Calculated properties

Formula & Space group & Method & Remark & E − E(I$\bar{4}$m2 ordering) [meV/atom] \\
\hline
Al3PAs2 & C2221 & HSE06 & doubtful: it includes the strain energy of another functional's geometry & -1.983 \\
GeSc$_2$Te$_4$ & Cccm & PBE0 & doubtful: it includes the strain energy of another functional's geometry & 7.545 \\
In$_3$P$_2$Sb & C222$_1$ & PBE & - & -9.078 \\
Hf$_4$CN$_2$ & I4/mmm & PET-OMat-S (machine-learned potential) & - & 5.256 \\
GeScBiTe$_4$ & Cmme & HSE06 & doubtful: it includes the strain energy of another functional's geometry & -7.263 \\
SrAl$_3$Ga & Cmme & PBE+D3(BJ) & doubtful: it includes the strain energy of another functional's geometry & -3.149 \\
CaMgNH & Imma & PBE & - & -98.82 \\
Ga3As2Sb & C222 & PBEsol & - & -1.053 \\
Al$_3$As$_2$Sb & C222 & LAK & - & -0.064 \\